Simulation summary

Compound  Symmetry  System  Functional  Remark  Result
decomposition of surface-bound CH to surface-bound carbon and hydrogen atoms on cobalt/silicon-terminated CoSi2(110)  -  -  r²SCAN+rVV10//rev-vdW-DF2  the same calculation in rev-vdW-DF2 missed its lab check  E_TS − E_IS, with the adsorbed reactant as initial state 1.88 eV
hydroxylated monoclinic ZrO2(-111), with 4.5 bridging OH per nm²  -  reaction OH* + EtOH → OEt* + H2O (EtOH = ethanol), 1.33 nm² cell, gas at 10 Pa  transition-state theory on HSE06-D3(BJ)//r²SCAN+rVV10  r2SCAN+rVV10 missed its lab check on sticking probabilities; an upper limit; no saddle was found  base-10 logarithm of the reactive sticking coefficient, 250 °C 0.0
SiH2I2(ads) → SiHI2(ads) + H(ads) on TiSi(210) (Si termination, b < c < a setting)  -  -  RPBE//rev-vdW-DF2  not checked against measurements; a bond is so stretched that an adsorbate may be little more than its pieces  reaction energy E_rxn, non-interacting separate adsorbates -0.13 eV
the aqueous cleavage of the Si-N bond of Si(NHSiH3)(NH2)2-NH2 (a cluster model of silicon nitride) by water  -  3 further explicit waters, in pure water, associative path  ωB97M-V/SMD//B3LYP-D4  this method missed its lab check; ωB97M-V's Si-N barriers are far below those from measured etch rates  Gibbs free energy barrier at 25 °C (largest rise from the reactants or any preceding minimum) 78.0 kJ/mol; log10 of the Eyring rate constant per bond (s⁻¹) in pure water at 25 °C -0.9
gas-phase reaction B(CF3)3 → B(CF3)2 + CF3  -  -  a collision-limit estimate on r²SCAN-D4//PBE0-D3(BJ)  not checked against measurements  upper limit of log10 k∞ (k∞ in s⁻¹) at 200 °C -22.8; upper limit of log10 k∞ (k∞ in s⁻¹) at 300 °C -15.3; upper limit of log10 k∞ (k∞ in s⁻¹) at 400 °C -10.1
conversion of SiCl* to Cl* + Si* on a δ-Ni2Si(100) slab terminated by its Ni layer (bulk axes b < a < c)  -  -  optB88-vdW//rev-vdW-DF2  the same calculation in rev-vdW-DF2 missed its lab check; the saddle is mainly another motion than the bond's breaking  E_TS − E_IS, with the adsorbed reactant as initial state 0.35 eV
[Pb(C2H4O7P2)(H2O)]²⁻ in aqueous solution  -  distorted pyramidal, with the ion at the apex, singlet, ligand bound by 3 phosphoryl O, protonated at alcohol O; ligand, in any protonation state: 1-hydroxyethane-1,1-diphosphonate  ωB97M-V/SMD//B3LYP-D4 with no outer waters  -  Pb IAO atomic charge 1.25 e; intrinsic atomic orbital charge on the 1-hydroxyethane-1,1-diphosphonate ligand -3.26 e; intrinsic atomic orbital (IAO) charge of the aqua ligand 0.00 e; net atomic charge of the most positive H from IAO population analysis 0.407 e
ZnCl on Ni(111)  -  -  RPBE//rev-vdW-DF2  the same calculation in rev-vdW-DF2 missed its lab check  E_form (ref. Zn(s), HCl(g), H2(g)) -1.43 eV
aqueous NbO(OH)2-ONbO(OH)2 + H2O2 reaction (Nb–O cleaved, etchant O–O bond preserved, Nb2O5 cluster model)  -  3 further explicit waters, etchant at 1 mol/L, a path on which the metal first binds the new group  ωB97M-V/SMD//B3LYP-D4  this method missed its lab check; includes the metal's uptake of water; the metal may hold too few waters; forms with a further bridge, which can be much lower, were left out  reactant-complex free energy at 25 °C, referenced to the free reactants 3.7 kJ/mol; ΔG(INT1) at 25 °C relative to separated reactants (scissile bond intact, incoming non-water ligand coordinated to the metal) -12.0 kJ/mol; ΔG‡(TS2, H transfer) measured from the separated reactants at 25 °C -3.6 kJ/mol; Gibbs free energy change at 25 °C from the separated reactants to the second intermediate, with the bond intact and a new non-water ligand on the metal center -10.8 kJ/mol; free energy of intermediate 3 with respect to the isolated reactants at 25 °C (bond not yet cleaved, metal bearing a new group other than water) -17.7 kJ/mol; product-complex free energy at 25 °C, referenced to the free reactants -21.3 kJ/mol
SiO2/Si3N4 stack (structure 2)  -  model's 7 Si atoms bonded to three N and one O in the amorphous Si3N4 in a stack  PBEsol on HSE06 geometries  atoms' shifts narrowly missed their lab check; one small model of the interface; the frozen core made Si's shifts 12% too large in test molecules  mean initial-state ΔBE(Si 2p) relative to the a-Si3N4 interior average 0.17 eV; minimum initial-state Si 2p core-level shift relative to the mean line inside the amorphous Si3N4 -0.31 eV; maximum initial-state Si 2p core-level shift relative to the mean line inside the amorphous Si3N4 0.81 eV
gas-phase reaction e + ZrH2F → ZrH2 + F⁺ + 2e  -  -  B2GP-PLYP-D3(BJ)//ωB97X-D3(BJ)  not checked against measurements  thermodynamic threshold energy at 0 K 24.31 eV
one Ti atom on unsupported monolayer 1H-MoS2 with a 21.8° tilt boundary of pentagon-heptagon pairs, S-S bonded  -  -  HSE06+rVV10 on r²SCAN+rVV10 geometries  the same calculation in r2SCAN+rVV10 missed its lab check  maximum binding energy over all sites, relative to the free atom (positive = bound) 7.10 eV; energy of the most strongly bound site measured from the adatom state on the pristine sheet -4.88 eV
amorphous HfO2 with 6.7 OH per nm²  -  (diethylamino)trimethylsilane adsorbed, 1.19 nm² cell, gas at 10 Pa  transition-state theory on ωB97M-V//r²SCAN+rVV10  not checked against measurements; one patch of a glass that a learned potential made  log10 of the fractional coverage of physisorbed or chemisorbed intact molecules in equilibrium with the gas at 250 °C, not counting reactions -4.8
reduced-density amorphous InGaZnO4 (ρ = 5.53 g cm⁻³)  -  O atom (bonded to 2 Ga and 1 Zn; 2.76 Å from the defect) at interstitial H (charge -1; as a hydroxyl; nearest metals Ga at 2.3 Å, Ga at 2.4 Å, Ga at 3.0 Å, Ga at 3.0 Å and Ga at 3.1 Å)  LAK on r²SCAN geometries  such values missed their lab check; a learned potential made the glass; metals trap two of the electrons, and in HSE06 such forms are almost never as stable as charge +1; includes a lasting rearrangement of the glass  electric quadrupole coupling constant C_Q of the O-17 nucleus 5.05 MHz
a-SiO2 with a surface OH coverage of 4.1 per nm²  -  reaction [C4H10O2Si]H* + HfCp(NMe2)3 → [C4H10O2Si]Hf(C5H5)(NMe2)2* + HNMe2 (HfCp(NMe2)3 = (cyclopentadienyl)tris(dimethylamido)hafnium) at a full inhibitor layer of butyltrihydroxysilane (bound by Si(nBu)(OH)3 + H* → SiC4H11O2* + H2O; 2.8 per nm²), 1.45 nm² cell  optB88-vdW//r²SCAN+rVV10  not checked against measurements; from a constrained structure, not a true saddle; one patch of a glass that a learned potential made; the slab has a lower form; the true top may be higher  saddle-point energy relative to the isolated reactants -0.75 eV; barrier height measured from the adsorbed state 0.58 eV
STO (SrTiO3)  Pm-3m, no. 221  cubic perovskite structure, in shear on (110) along [1-10], other stresses relaxed  GGA-PBEsol  in r2SCAN the structure is unstable, or nearly so, even before it's strained  Cauchy shear stress at 21% shear strain 20.3 GPa; Cauchy shear stress at 24.5% shear strain 21.7 GPa; Cauchy shear stress at 28% shear strain 22.6 GPa; Cauchy shear stress at 31.5% shear strain 22.9 GPa; Cauchy shear stress at 35% shear strain 22.7 GPa; Cauchy shear stress at 38.5% shear strain 22.2 GPa
the gas-phase abstraction SiH3N(CH3)2 + H → SiH2N(CH3)2 + H2  -  -  ωB97X-D3(BJ)  -  S(TS) − S(separated reactants) at 298 K and 1 bar on the doublet spin surface -88.3 J/(mol K); zero-point energy of the doublet transition state relative to the separated reactants -3.1 kJ/mol
hydrogenated amorphous silicon carbonitride (SiCN:H) with 39% H (modelled as Si36N22C28H54)  -  one Kr atom, at one cell's lowest site, centred 2.71 Å from the nearest atom of the undisturbed glass, closest contact Kr to H 2.75 Å, at rest  r²SCAN+rVV10  the glass is a bond-switching model  guest harm. vib. freq. (highest, glass fixed) 60 cm-1; 2nd largest harmonic wavenumber of the guest species with the host immobilized 50 cm-1; 3rd highest harmonic frequency of the guest (host atoms fixed) 30 cm-1
gaseous BF2Cl  -  name: chlorodifluoroborane  CCSD(T)//ωB97X-D3(BJ)  -  vertical ionization energy 12.95 eV; adiabatic ionisation potential (AIP) 12.50 eV
nickel monoaluminide (NiAl)  Pm-3m, no. 221  neutral nickel vacancy (V_Ni), rich limits set by the pure elements or spontaneous vacancies, ignoring other compounds  optB86b-vdW on r²SCAN geometries  not checked against measurements  E_f (Ni-rich) 1.06 eV; E_f (Al-rich) 0.00 eV
bare Cu(111) surface relative to amorphous HfO2 with 6.7 OH nm⁻²  -  initial uptake of (cyclopentadienyl)tris(dimethylamido)hafnium after the inhibitor methanethiol (100 Pa; a full layer wherever it stays), precursor at 10 Pa  transition-state theory on rev-vdW-DF2//r²SCAN+rVV10 (no better than guessing on published processes)  this method missed its lab check on sticking probabilities; first steps on ideal surfaces, not a film's selectivity; one patch of a glass that a learned potential made; the limits are for a further step that takes 1 s or no time; this approach missed its lab check on selectivity; uptake on HfO2 may be too low  lower estimate of log10 of the relative uptake rate, Cu(111) vs. HfO2, at T = 150 °C -16.1; upper limit of the log10 uptake-rate ratio Cu(111)/HfO2 at 150 °C -1.9
4H-SiC(0001), with one H on each top Si atom, after adsorbing 4.1 HF per nm²  -  0.98 nm² cell  r²SCAN+rVV10  a rebuilt layer, which a real surface needn't reach; on the hexagonally stacked one of this polytype's two terraces  average Bader charge before modification on lifted surface Si bonded to 3 added F 2.87 e; average Bader atomic charge after the modification, for lifted surface Si bonded to 3 of the added F 3.27 e; Si–C bond length before modification, averaged over the intact back bonds of raised surface Si bonded to 3 added F 1.879 angstrom; average length of the intact Si–C back bonds after surface modification (lifted surface Si bonded to 3 added F) 1.832 angstrom
gas-phase reaction Ru(EtCp)(dmpd) + C6H5OH → Ru(OC6H5)(EtCp) + Hdmpd  -  second reactant: a molecular model of a phenolic hydroxyl; surface modeled: an oxidised carbon mask, or a resist; Hdmpd: 2,4-dimethyl-1,3-pentadiene, dmpd: 2,4-dimethylpentadienyl  ωB97X-D3(BJ)  -  r_H–C (new bond in product 2) 1.10 angstrom; MBO of the newly formed H–C bond in product 2 0.96
the gas-phase dissociation Rh(PMe3) → Rh + PMe3  -  -  ωB97M-V//ωB97X-D3(BJ)  not checked against measurements; a ground state's spin is unsure; an atom's spin-orbit lowering may be too small  bond dissociation energy at 0 K 2.22 eV